1. α-quartz SiO2 (P3221), N on O's site next to interstitial Cu, charge +1, spin 1/2, about C1 symmetry, nucleus: O with 2 Si at 1.67 to 1.68 Å and 1 Cu at 1.93 Å, 1.93 Å from the atom with the most spin: r2SCAN on HSE06 geometries (remark: in a test radical the isotropic part was over 25% off the all-electron value) isotropic ¹⁷O hyperfine coupling a -11.3 MHz, axial ¹⁷O hyperfine coupling b (A∥ = a + 2b) -3.97 MHz
2. α-Al2O3 (R-3c), interstitial O, charge +2, spin 1, about C1 symmetry, nucleus: O with 4 Al at 1.87 to 2.03 Å, 2.29 Å from the atom with the most spin: DD-PBE0 on HSE06 geometries (remark: a lower, rearranged state exists; the ground state is unsure) isotropic ¹⁷O hyperfine coupling a -7.17 MHz, axial ¹⁷O hyperfine coupling b (A∥ = a + 2b) -6.27 MHz, quadrupole coupling eQVzz/h of ¹⁷O 1.85 MHz, net spin on the atom (in its Voronoi cell) 0.067 electrons
3. ordered Hf₀.₅Zr₀.₅O₂ (Pc), Ti atom occupying a Hf lattice site (TiHf), polar orthorhombic phase, Hf and Zr in alternate (001) planes, charge +2, spin 1, about C1 symmetry, nucleus: O with 1 Ti at 2.08 Å, 1 Hf at 2.14 Å, 1 O at 2.24 Å and 1 Zr at 2.34 Å, 2.59 Å from the atom with the most spin: HSE06 (remark: a lower, rearranged state exists) isotropic ¹⁷O hyperfine coupling a -34.2 MHz, axial ¹⁷O hyperfine coupling b (A∥ = a + 2b) -38.8 MHz, quadrupole coupling eQVzz/h of ¹⁷O -6.94 MHz, field-gradient asymmetry η 0.17, net spin on the atom (in its Voronoi cell) 0.541 electrons, net s spin on the atom (in its PAW sphere) 0.012 electrons
4. hafnon (hafnium orthosilicate), Al atom occupying a Si lattice site (AlSi), charge +1, spin 1, about C2 symmetry, nucleus: O with 1 Si at 1.63 Å and 2 Hf at 2.13 to 2.27 Å, 2.77 Å from the atom with the most spin, mean of 2 alike: r2SCAN on HSE06 geometries (remark: a lower, rearranged state exists; in a test radical the isotropic part was over 25% off the all-electron value) isotropic ¹⁷O hyperfine coupling a -3.54 MHz, axial ¹⁷O hyperfine coupling b (A∥ = a + 2b) -4.26 MHz
5. monoclinic zirconium oxide (P2₁/c), Zr interstitial (Zrᵢ), charge -1, spin 1/2, about C1 symmetry, nucleus: O with 5 Zr at 2.12 to 2.34 Å, 4.71 Å from the atom with the most spin: PBEsol on HSE06 geometries isotropic ¹⁷O hyperfine coupling a -14.4 MHz, axial ¹⁷O hyperfine coupling b (A∥ = a + 2b) -0.72 MHz, quadrupole coupling eQVzz/h of ¹⁷O 1.34 MHz, net spin on the atom (in its Voronoi cell) 0.007 electrons
6. magnesia (Fm3̄m), vacancy–N complex (VMg–NO), charge -2, spin 1/2, about C4v symmetry, nucleus: O with 6 Mg at 2.07 to 2.13 Å, 3.01 Å from the atom with the most spin, mean of 4 alike: PBEsol on HSE06 geometries isotropic ¹⁷O hyperfine coupling a 1.98 MHz, axial ¹⁷O hyperfine coupling b (A∥ = a + 2b) -0.16 MHz, quadrupole coupling eQVzz/h of ¹⁷O 0.36 MHz, net spin on the atom (in its Voronoi cell) -0.002 electrons
7. monoclinic hafnium dioxide, vacancy–In complex (VO–InHf), charge -2, spin 1/2, on the O site with 3 Hf at a mean 2.08 Å, about C1 symmetry, nucleus: O with 4 Hf at 2.13 to 2.26 Å, 2.2 Å from the atom with the most spin: DD-PBE0 on HSE06 geometries isotropic ¹⁷O hyperfine coupling a -2.18 MHz, axial ¹⁷O hyperfine coupling b (A∥ = a + 2b) -6.13 MHz, quadrupole coupling eQVzz/h of ¹⁷O -0.30 MHz, net spin on the atom (in its Voronoi cell) 0.076 electrons
8. indium gallium zinc oxide (P2/m), interstitial N (Nᵢ), Ga and Zn ordered in rows, charge +1, spin 1, about Cs symmetry, nucleus: O with 1 Zn at 2.00 Å and 3 In at 2.14 to 2.17 Å, 2.84 Å from the atom with the most spin, mean of 2 alike: DD-PBE0 on HSE06 geometries (remark: this charge is never the stable one) isotropic ¹⁷O hyperfine coupling a -3.78 MHz, axial ¹⁷O hyperfine coupling b (A∥ = a + 2b) -2.00 MHz, quadrupole coupling eQVzz/h of ¹⁷O 0.92 MHz, net spin on the atom (in its Voronoi cell) 0.026 electrons
9. A-lanthanum(III) oxide, O–H complex (Oᵢ–Hᵢ), charge 0, spin 1/2, about Cs symmetry, nucleus: O with 1 H at 1.47 Å and 4 La at 2.30 to 3.02 Å, part of the defect, 2.02 Å from the atom with the most spin: HSE06 (remark: this charge is never the stable one) isotropic ¹⁷O hyperfine coupling a -105 MHz, axial ¹⁷O hyperfine coupling b (A∥ = a + 2b) -71.1 MHz, quadrupole coupling eQVzz/h of ¹⁷O -6.95 MHz, field-gradient asymmetry η 0.03, net spin on the atom (in its Voronoi cell) 0.422 electrons, net s spin on the atom (in its PAW sphere) 0.015 electrons
10. sinoite (disilicon dinitride oxide), B atom occupying a Si lattice site (BSi), charge 0, spin 1/2, about C1 symmetry, nucleus: O with 1 B at 1.45 Å and 1 Si at 1.62 Å, 2.45 Å from the atom with the most spin: PBEsol on HSE06 geometries isotropic ¹⁷O hyperfine coupling a -9.58 MHz, axial ¹⁷O hyperfine coupling b (A∥ = a + 2b) -10.7 MHz, quadrupole coupling eQVzz/h of ¹⁷O -5.69 MHz, net spin on the atom (in its Voronoi cell) 0.065 electrons
11. rutile TiO2 (P42/mnm), vacancy of O next to a vacancy of Ti, charge -1, spin 1/2, about C1 symmetry, nucleus: O with 3 Ti at 1.89 to 2.07 Å, 2.84 Å from the atom with the most spin: r2SCAN on HSE06 geometries (remark: this charge is never the stable one; in a test radical the isotropic part was over 25% off the all-electron value) isotropic ¹⁷O hyperfine coupling a -4.59 MHz, axial ¹⁷O hyperfine coupling b (A∥ = a + 2b) -4.36 MHz
12. wurtzite zinc(II) oxide, Sb atom occupying a Zn lattice site (SbZn), charge +2, spin 1/2, about C3v symmetry, nucleus: O with 4 Zn at 1.97 to 2.05 Å, 3.11 Å from the atom with the most spin: DD-PBE0 on HSE06 geometries (remark: this charge is never the stable one) isotropic ¹⁷O hyperfine coupling a -11.7 MHz, axial ¹⁷O hyperfine coupling b (A∥ = a + 2b) -2.62 MHz, quadrupole coupling eQVzz/h of ¹⁷O 0.38 MHz, net spin on the atom (in its Voronoi cell) 0.017 electrons
13. bixbyite indium sesquioxide, Sc atom occupying an In lattice site (ScIn), charge +1, spin 1/2, on the In site with 6 O at a mean 2.19 Å, about C1 symmetry, nucleus: O with 3 In at 2.10 to 2.28 Å and 1 Sc at 2.17 Å, 2.67 Å from the atom with the most spin: r2SCAN on HSE06 geometries (remark: in a test radical the isotropic part was over 25% off the all-electron value) isotropic ¹⁷O hyperfine coupling a -15.1 MHz, axial ¹⁷O hyperfine coupling b (A∥ = a + 2b) -21.6 MHz
14. antiferrodistortive strontium titanium oxide, H–vacancy complex (Hᵢ–Va_Sr), charge 0, spin 1/2, about C1 symmetry, nucleus: O with 2 Ti at 1.90 to 2.06 Å and 2 Sr at 2.56 to 2.72 Å, 2.66 Å from the atom with the most spin: r2SCAN on HSE06 geometries (remark: this charge is never the stable one; some of the distortion may be the host's own; in a test radical the isotropic part was over 25% off the all-electron value) isotropic ¹⁷O hyperfine coupling a -13.2 MHz, axial ¹⁷O hyperfine coupling b (A∥ = a + 2b) -13.7 MHz
15. beta-Ga2O3 (C2/m), Ge on Ga's site next to a vacancy of Ga, charge -1, spin 1/2, on the Ga site with 4 O at a mean 1.84 Å and the Ga site with 4 O at a mean 1.84 Å, about Cs symmetry, nucleus: O with 3 Ga at 2.01 to 2.07 Å, with the most spin: PBEsol on HSE06 geometries (remark: this charge is never the stable one) isotropic ¹⁷O hyperfine coupling a -23.7 MHz, axial ¹⁷O hyperfine coupling b (A∥ = a + 2b) -89.5 MHz, quadrupole coupling eQVzz/h of ¹⁷O -8.22 MHz, net spin on the atom (in its Voronoi cell) 0.607 electrons